formula & space group & system & method & net spin magnetization integrated over the cell [μB] \\
\hline
ordered Mg$_{0.75}$Zn$_{0.25}$O & No. 15 & Cu$_{\mathrm{Zn}}$, 1 out of 4 & PBEsol & 1 \\